First-principles data

rev-vdW-DF2 run on triclinic SnGe₅S₃Te₃ (No. 1), gallium at the germanium position (site 3 of 5), 1/10 substitution (remark: doubtful: it includes the strain energy of another functional's geometry) finished: substitution energy = 0.0 eV
PET-OMAD-S (machine-learned potential) run on cubic Ti₂NbSn (No. 225), aluminum at the tin position, 1/8 substitution finished: substitution energy = 0.2 eV
r²SCAN run on tetragonal Sr₂TeH₂ (No. 139), iodine at the tellurium position, 1/9 substitution finished: substitution energy = 1.0 eV
r²SCAN+rVV10 run on hexagonal SiO₂ (No. 182), beryllium at the silicon position, 1/12 substitution (remark: doubtful: the cell's symmetry or starting geometry may have kept it from a lower structure) finished: substitution energy = 6.7 eV
SevenNet-0 (machine-learned potential) run on monoclinic Sc₆O₅ (No. 12), fluorine at the oxygen position (site 3 of 3), 1/15 substitution finished: substitution energy = 1.1 eV
r²SCAN+SOC run on orthorhombic Pd₃Se₂ (No. 63), bromine at the selenium position (8-fold site), 1/12 substitution (remark: doubtful: it includes the strain energy of another functional's geometry) finished: substitution energy = 0.4 eV
r²SCAN+D3(BJ)-ATM run on CaSc2Zr3N6 (P-1), Bi substituting for Zr (site 2 of 2), 1 in 9 (remark: doubtful: it includes the strain energy of another functional's geometry) finished: substitution energy = 6.8 eV
r²SCAN run on L10 CoPt (No. 123), tantalum at the cobalt position, 1/16 substitution finished: substitution energy = -1.8 eV
PBEsol run on cubic FePd₇ (No. 225), ruthenium at the iron position, 1/4 substitution (remark: doubtful) finished: substitution energy = 1.2 eV
PBEsol run on D019 Ti3Sn (P63/mmc), Pb substituting for Sn, 1 in 6 finished: substitution energy = 0.9 eV
MACE-MPA-0 (machine-learned potential) run on cubic Sc₃SiC (No. 221), lead at the silicon position, 1/8 substitution finished: substitution energy = 0.0 eV
BLYP run on trigonal Ca₃Pt₂In₃ (No. 157), iridium at the platinum position, 1/6 substitution (remark: doubtful: it includes the strain energy of another functional's geometry) finished: substitution energy = 1.2 eV
TPSS run on monoclinic Ti₃Si₅C₈ (No. 8), aluminum at the silicon position (site 5 of 5), 1/10 substitution (remark: doubtful: it includes the strain energy of another functional's geometry) finished: substitution energy = 1.3 eV
MACE-MPA-0 (machine-learned potential) run on orthorhombic Y₂Pt₃Pd₃ (No. 47), zinc at the platinum position (site 3 of 3), 1/12 substitution finished: substitution energy = 0.3 eV
r²SCAN run on layered LiNbO₂, iron at the niobium position, 1/8 substitution finished: substitution energy = 3.3 eV
r²SCAN run on 2H-CuAlO₂ (No. 194), cobalt at the copper position, 1/8 substitution (remark: doubtful: the run may have ended in a false, metastable or unconverged electronic or spin state) finished: substitution energy = 0.8 eV